Computed values

compound	case	theory	remark	result
Si(111), with one Cl on each top Si atom, after adsorbing 5.2 Cl per nm²	reaction 1/2 Cl2(g) → Cl(surface), 1.15 nm² cell	(RPA+rSE)@PBEsol//r²SCAN+rVV10	r2SCAN+rVV10 missed its lab check on metals; a rebuilt layer, which a real surface needn't reach	average ΔE of reaction over the coverage range from zero to the present coverage -1.10 eV
clean Cu(110) surface after uptake of 5.6 I atoms/nm²	reaction HI(g) → I(surface) + 1/2 H2(g), 0.72 nm² cell	RPBE//r²SCAN+rVV10	r2SCAN+rVV10 missed its lab check	average ΔE of reaction over the coverage range from zero to the present coverage -1.29 eV
Br-substituted m-HfO₂(1̄11), initially bare, with 3.1 O per nm² removed and 2 Br added for each	reaction O(surface) + 2 HBr(g) → 2 Br(surface) + H2O(g), 1.31 nm² cell	rev-vdW-DF2//r²SCAN+rVV10	not checked against measurements	average ΔE of reaction over the coverage range from zero to the present coverage -1.52 eV; average ΔE of reaction over the coverage range from 1.5 per nm² to the present coverage -1.04 eV
initially bare Al(110), after adsorbing 1.1 Cl per nm²	reaction HCl(g) → Cl(surface) + 1/2 H2(g), 0.90 nm² cell	r²SCAN+rVV10	this method missed its lab check	average ΔE of reaction over the coverage range from zero to the present coverage -1.61 eV